Computed values

According to DFT-r2SCAN, K3O7Si2Y(11-20) surface (space group P6_3/mcm) (on: cation) has a NH3 adsorption energy (ΔE_ads) at a cationic metal or metalloid center of -1.26 eV.
According to DFT-r2SCAN, GaLa18Mn8Sb36 (space group C2) (remark: the magnetic order is undecided) has a largest atom-resolved magnetic moment of 4.13 μB, a magnetic polarization J of 0.23 T, a magnitude of the spin polarisation of the Fermi-level density of states of 59 % and an energy advantage of parallel spin alignment over the best alternative arrangement of 4 meV per magnetic atom.
According to the study of a defect in HSE06 (with r²SCAN+rVV10's lattice and size correction), Sn on Bi's site in BiSbS3 (space group Pnma) has an E_C − E_D (HSE06) of 0.92 eV, an E_A − E_VBM of the defect (HSE06) of 0.84 eV and a HSE06-calculated depth ΔE of the deepest defect level from the closer of E_c and E_v of 0.84 eV.
At the r²SCANh level, Ag16ZrSi7S24 (space group P1) shows a calculated band gap with SOC of 2.36 eV, a mass per unit volume of 4.41 g/cm^3 and an E_compound − E_competing phases of 27 meV per atom.
According to DFT-r2SCAN, xenotime-type AsO4Sc has a mass per unit volume of 4.41 g/cm^3, an E_compound − E_competing phases of -113 meV per atom and an atomization energy per atom of 5.48 eV atom⁻¹.
At the DFT-r2SCAN level, LaPt2Zn4(100) surface (space group P4_2/mnm) shows a r2SCAN-calculated energy of nondissociative adsorption of H2 of -0.09 eV.
According to r²SCAN+rVV10, ThSi2-type Si2Y(105) surface (space group I4_1/amd) has a work function Φ of 3.90 eV. As measured, Si2Y (phase not stated) has a work function of 3.2 eV (thermionic emission).
At the RPA, on RPBE's structures level, La3MgN(100) surface (space group Pm-3m) (sites: 1) shows a ΔE_H* (RPA) of -0.70 eV.
According to r²SCAN+rVV10, Au2Zr (space group I4/mmm) has an atomic volume of 18.5 Å3/atom.
According to DFT-r2SCAN, GeTi(001) surface (space group Pnma) has a work function Φ of 4.12 eV.
According to DD-r²SCANH with spin-orbit coupling, Cu3RbS2 (space group C2/m) has a bandgap difference (lowest direct − fundamental, DD-r2SCANH) of 0.04 eV.
According to r²SCAN, against HSE06's band edges, As replacing O in MgO2 (space group Pa-3) has a donor CTL below the CB minimum of 4.53 eV, an acceptor ionization energy of 1.83 eV, an ionization energy of the deepest defect level, measured from the nearer band edge of 1.83 eV, a defect emission peak energy of 1.66 eV and a classical energy barrier to non-radiative capture at the defect of 0.21 eV.